{"formula": "Ca2SF2", "case": "(11-20) film, about 10 Å thick (on the ordered crystal's own axes)", "xc": "HSEsol", "E_vac − E_CBM [eV]": 1.2}
{"formula": "monoclinic Co2Fe3Ge2Mn9", "sg": "#6", "xc": "r2SCAN meta-GGA", "remark": "doubtful", "density of electronic states g(E) within roughly 0.4 eV on either side of the Fermi level [states/eV per atom]": 0.667, "spin polarisation near the Fermi level [%]": 23.44, "largest local spin magnetic moment μ_spin [Bohr magnetons]": 3.489, "energy of mixing ΔE_mix (reference states: Fe6CoGe and Mn6CoGe, both in space group R-3m) [meV/atom]": -33.14}
{"formula": "monoclinic InScSe3Zn(001)", "sg": "#11", "case": "slab thickness = 9.7 Å", "xc": "DFT (PBEsol)", "E_vac − E_CBM [eV]": 3.9}
{"formula": "Tl2MnCl2Br4", "sg": "I4/mmm", "case": "(101) surface, 17.1 Å film", "xc": "HSE06 hybrid DFT", "mean nearest-neighbor separation [Å]": 2.594, "film thickness measured between the outermost atomic centers [Å]": 14.83, "closest atom–atom distance [Å]": 2.253}
{"formula": "orthorhombic Al6As3GaP4", "sg": "#44", "case": "neutral As-on-Al antisite defect (As_Al) (next to 1 As and 3 P), 28-atom supercell", "xc": "GW (G0W0@r2SCAN)", "calculated largest energy gap near the Fermi level [eV]": 0.555, "calculated occupied-unoccupied gap [eV]": 0.555}
{"formula": "orthorhombic InK3P2", "sg": "#72", "case": "Ga-on-In substitution (Ga_In), with 8.33% gallium", "xc": "DFT (PBEsol)", "calculated largest energy gap near the Fermi level [eV]": 0.822, "calculated occupied-unoccupied gap [eV]": 0.822}
{"formula": "rhombohedral MgNi4O8", "sg": "#166", "case": "Se-on-O substitution (Se_O) (3-fold site), 1 of 16 replaced", "xc": "r2SCAN meta-GGA", "remark": "not the ground state", "net spin magnetisation per cell [Bohr magnetons]": 4, "largest local spin magnetic moment μ_spin [Bohr magnetons]": 1.676}
{"formula": "Ba2CaPd3O6", "sg": "Fmmm", "case": "Cu substituting for Pd (site 2 of 2), 1 in 6", "xc": "N12", "remark": "doubtful", "calculated largest energy gap near the Fermi level [eV]": 0.796}
{"formula": "tetragonal CoNPtSr2", "sg": "#123", "xc": "AM05", "density of electronic states g(E) within roughly 0.4 eV on either side of the Fermi level [states/eV per atom]": 0.583}
{"formula": "monoclinic ordered BaZn0.25Cd0.75OS", "sg": "#8", "xc": "DFT (PBEsol)", "formation enthalpy [eV/atom]": -1.7}
{"formula": "monoclinic Ge2In4Sr3(110)", "sg": "#12", "case": "slab thickness = 12.9 Å", "xc": "HSE06 hybrid DFT", "calculated VBM–CBM gap [eV]": 0.0}
{"formula": "Zr6N2O", "sg": "Pnnm", "case": "(001) surface, 14.6 Å film", "xc": "vdW-DF2", "remark": "doubtful: it includes the strain energy of another functional's geometry", "surface energy σ [J m-2]": 1.9}
{"formula": "orthorhombic B4Mn3(100)", "sg": "#71", "case": "slab thickness = 5.8 Å", "xc": "HSE03", "remark": "doubtful: it includes the strain energy of another functional's geometry", "surface energy σ [J m-2]": 2.7}
{"formula": "HfS2Se4Sn2", "case": "sheet", "xc": "HSE06 hybrid DFT", "E_vac − E_CBM [eV]": 5.3}
{"formula": "rhombohedral AlN7Sc4Y2", "sg": "#166", "case": "neutral Sc vacancy (V_Sc) (site 2 of 2), 42-atom supercell", "xc": "HSE06 hybrid DFT", "calculated largest energy gap near the Fermi level [eV]": 0.907, "calculated occupied-unoccupied gap [eV]": 0.000}
{"formula": "Sr4CaS5", "sg": "I4/mmm", "xc": "PET-OMAD-S (machine-learned potential)", "modulus of rigidity (Hill average) [GPa]": 33.39, "Hill-averaged Young's modulus [GPa]": 82.74, "c11 [GPa]": 94.89, "c12 [GPa]": 44.46, "c13 [GPa]": 19.19, "c33 [GPa]": 120.3}
{"formula": "cubic F3PdTl", "sg": "#221", "case": "Hg-on-Tl substitution (Hg_Tl), 1 of 8 replaced", "xc": "PBEsol+DMFT", "largest lasting magnetic moment of any d shell in the paramagnetic regime [Bohr magnetons]": 1.813, "instantaneous d-shell moment (maximum over sites) [Bohr magnetons]": 1.861}
{"formula": "tetragonal Pb3SeSn2Te4", "sg": "#139", "xc": "optB88-vdW", "formation enthalpy [eV/atom]": -0.4}
{"formula": "monoclinic Al2GaIn3Sb6", "sg": "#3", "case": "neutral Sb vacancy (V_Sb) (next to 1 Al, 1 Ga and 2 In), 24-atom supercell, referenced to the pure elements", "xc": "DFT-LDA", "remark": "doubtful: it includes the strain energy of another functional's geometry", "E_f [eV]": 2.6}
{"formula": "rhombohedral Au2Mg4Zn", "sg": "#166", "case": "Sn-on-Zn substitution (Sn_Zn), 1 of 7 replaced", "xc": "DFT (PBEsol)", "remark": "doubtful", "energy of substitution [eV]": 0.4}
{"formula": "Mg2MnCl6", "case": "neutral Cl vacancy (next to 1 Mg and 2 Mn) in a sheet, 27-atom cell", "xc": "r2SCAN+rVV10", "remark": "doubtful", "E_vac − E_CBM [eV]": 3.5}
{"formula": "Ag2Al2SSe3", "sg": "C2", "case": "(100) surface, 10.8 Å film", "xc": "DFT (PBEsol)", "calculated VBM–CBM gap [eV]": 1.6}
{"formula": "tetragonal ordered In0.5Ga0.5P0.5As0.5", "sg": "#115", "case": "Ge-on-P substitution (Ge_P) (next to 4 In), 1 of 8 replaced", "xc": "DFT (PBEsol)", "remark": "doubtful", "net spin magnetisation per cell [Bohr magnetons]": 0.247, "largest local spin magnetic moment μ_spin [Bohr magnetons]": 0.050}
{"formula": "tetragonal Ti2W(110)", "sg": "#139", "case": "slab thickness = 13.5 Å", "xc": "v2-sregTM", "E_vac − EF [eV]": 4.7}